Crystal, Symmetry, Functional, Result
CeGdO3F, "Cmme, #67", r2SCAN meta-GGA, largest atomic moment 6.86 μB; magnetisation 0.00 T; lead of parallel spins over the best other order -1 meV per magnetic atom
LaCu3, "P21/m, #11", r²SCAN+rVV10, volume 17.3 Å³ per atom